Crystal	Space group	System	Theory	Remark	Result	lab value
polar Pca2₁ HfO2 containing Co on 3.12% of cation sites together with compensating O-site vacancies on 1.56% of O sites	-	stress-free, one quasi-random Hf31CoO63 cell, uniform polarization reversal through the tetragonal structure	r²SCAN+rVV10	-	mean travel of the anions relative to the cations 0.542 Å; effective charge of an anion over its travel -1.94 e	-
NO on the Ru/Si-terminated CsCl-type RuSi(110) surface	-	-	RPBE//rev-vdW-DF2	the same calculation in rev-vdW-DF2 missed its lab check on binding energies	harmonic free energy of adsorption at 10 Pa (200 °C) -0.38 eV; harmonic free energy of adsorption at 10 Pa (300 °C) -0.14 eV; harmonic free energy of adsorption at 10 Pa (400 °C) 0.09 eV	-
(CH3)3CNH(ads) on nitrogen-terminated ε-TaN(10-11)	-	-	optB88-vdW//rev-vdW-DF2	the same calculation in rev-vdW-DF2 missed its lab check	formation energy (against CH4(g), NH3(g) and H2(g)) 0.36 eV	-
a-In-Zn-O (cation ratio In:Zn = 5:1)	-	In atom (bonded to 5 O; 3.04 Å from the defect) at interstitial H (charge -1; as a hydroxyl; nearest metals In at 2.5 Å, In at 2.6 Å, In at 2.6 Å, In at 2.7 Å and In at 3.0 Å)	r²SCAN	not checked against measurements; a learned potential made the glass; it may ionize in a larger cell; metals trap two of the electrons, and in HSE06 such forms are almost never as stable as charge +1; includes a lasting rearrangement of the glass; without the cell's charged background, about 0.2 eV higher per unit of positive charge; with the core hole its sign may differ	initial-state In 1s binding-energy shift (relative to its element's mean in the defect-free film) 0.23 eV; initial-state In 1s binding-energy shift (relative to the same atom without the defect) -0.29 eV	-
adsorbed N(CH3)3 on Ru(0001)	-	-	rev-vdW-DF2	-	zero-point energy change on adsorption 0.04 eV; net Bader charge on the adsorbate 0.08 e; work function change on adsorption (one adsorbate per 1.02 nm²) -1.18 eV; highest harmonic wavenumber of the adsorbate 2973 cm-1	-
P4mm PbTiO3(001) slab between two SrO-terminated SrRuO3(001) electrodes held at the same potential	-	17 cation planes thick, ending in TiO2, cubic perovskite SrRuO3 strained to fit the film, abrupt single-domain model, with Sn in place of all the outermost cations at its top interface, polarized away from the top interface, planes counted from the interface that the polarization points away from	r²SCAN+rVV10	not checked against measurements	density of states at the Fermi level in cation plane 13 0.00087 per eV per cation; density of states at the Fermi level in cation plane 14 0.00054 per eV per cation; density of states at the Fermi level in cation plane 15 0.077 per eV per cation; density of states at the Fermi level in cation plane 16 0.0024 per eV per cation; density of states at the Fermi level in cation plane 17 0.076 per eV per cation	-
the gas-phase reaction ZrCl3(OiPr) → ZrHCl3 + Me2CO	-	-	CCSD(T)//PBE0-D3(BJ)	not checked against measurements; the saddle lies below the separated products; a structure keeps a stray imaginary mode	activation enthalpy at 298 K (one step) 193.7 kJ/mol	-
a-In-Ga-O (cation ratio In:Ga = 1:5)	-	Ga atom (bonded to 4 O; to 5 O without the defect; 3.53 Å from the defect) at an O vacancy (charge +2; the missing O was bonded to 4 Ga; nearest metals Ga at 2.2 Å, Ga at 2.2 Å, Ga at 2.5 Å, Ga at 2.7 Å and Ga at 3.5 Å)	HSE06 on r²SCAN geometries	such values missed their lab check; a learned potential made the glass; the sign means little, as η is near 1	quadrupole coupling C_Q of ⁷¹Ga -15.2 MHz	-
(101)-oriented ZrAl3 surface	I4/mmm	outer planes as cut: Al/Al/Zr/Al at depths of 0.0/0.5/1.0/1.5 Å, axes: 4.0 × 4.0 × 17.3 Å	rev-vdW-DF2	not checked against measurements	work function 4.25 eV	ZrAl3 (phase not stated): work function 3.31 eV (1400 K, approximate)
ZrB2	P6/mmm	AlB2-type structure, in shear on (0001) along [1-100], other stresses relaxed	r²SCAN	past the first instability in r2SCAN	volume change (at 24.5% shear strain) 6.0 %; volume change (at 28% shear strain) 7.4 %; volume change (at 31.5% shear strain) 9.0 %	-
InGaZnO4 (amorphous)	-	O atom (bonded to 2 In, 1 Ga and 1 Zn; 3.96 Å from the defect) at interstitial H (charge -1; as H on metal; nearest metals In at 1.9 Å, In at 1.9 Å, Ga at 2.8 Å, Ga at 2.8 Å and Zn at 3.2 Å)	r²SCAN	not checked against measurements; a learned potential made the glass; usually not the lowest form at this charge; includes a lasting rearrangement of the glass; without the cell's charged background, about 0.2 eV higher per unit of positive charge; with the core hole its sign may differ	initial-state O 1s binding-energy shift (relative to its element's mean in the defect-free film) 0.02 eV; initial-state O 1s binding-energy shift (relative to the same atom without the defect) -0.19 eV	-
Q³ α-cristobalite SiO2(101) surface (4.9 SiOH nm⁻²)	-	band of the O-H stretch of weakly hydrogen-bonded OH bonded to Si (2 modes per cell) at the reacting site before the step O-H* + SiMe2(NMe2)2 → O-SiMe2(NMe2)* + HNMe2, 1.6 nm² cell	rev-vdW-DF2	such values missed their lab check in r2SCAN+rVV10	harmonic wavenumber (intensity-weighted mean) 3539 cm-1	-